DFT results

We ran PBE on a (100) slab of InBi (indium bismuthide) (approx. thickness 10 Å, As instead of the outermost Bi) and found that its D(E) averaged from about 0.2 eV below to about 0.2 eV above E$_{F}$ is 0.296 states/eV per atom.
When a (110) slab of K (potassium) (approx. thickness 11 Å, Pb instead of the outermost K) is calculated with PBEsol+D3, the D(E) averaged from about 0.2 eV below to about 0.2 eV above E$_{F}$ is 1.339 states/eV per atom.
When Mn2AlAs (P21) is calculated with LDA, the D(E) averaged from about 0.2 eV below to about 0.2 eV above E$_{F}$ is 0.759 states/eV per atom, the near-E$_{F}$ spin polarization is -3.46 % and the maximum local spin moment is 2.007 μ_B.
We ran PBEsol+D3(BJ) on a (010)-oriented surface of SnSi$_{2}$CGe$_{2}$ (#44) (7.8 Å thin film) (remark: doubtful: the k-mesh, or the interpolation on it, may be too coarse) and found that its D(E) averaged from about 0.2 eV below to about 0.2 eV above E$_{F}$ is 0.320 states/eV per atom.
When a (001) slab of Sr$_{2}$VO$_{4}$ (roughly 13 angstroms thick) is calculated with LDA, the D(E) averaged from about 0.2 eV below to about 0.2 eV above E$_{F}$ is 0.365 states/eV per atom, the near-E$_{F}$ spin polarization is 80.03 % and the maximum local spin moment is 0.537 μ_B.
When a (0001)-oriented surface of hcp zinc (#194) (12.4 Å thin film) is calculated with PBE, the D(E) averaged from about 0.2 eV below to about 0.2 eV above E$_{F}$ is 0.228 states/eV per atom.
We ran PBEsol on the (11-20) surface of Ti2ZrCN2 (P3m1) (4.6 Å film) and found that its D(E) averaged from about 0.2 eV below to about 0.2 eV above E$_{F}$ is 0.363 states/eV per atom.
We ran PBE on Si$_{2}$CGe (#160) and found that its D(E) averaged from about 0.2 eV below to about 0.2 eV above E$_{F}$ is 0.215 states/eV per atom.